Q: What does r²SCAN give for Ca<sub>5</sub>MgW<sub>2</sub>O<sub>12</sub> in R3, #146?
A: The theoretical band gap is 3.77 eV.

Task: estimate the HSE result for ordered InOI<sub>0.5</sub>Br<sub>0.5</sub> in Pmm2, #25.
Answer: theoretical band gap 1.96 eV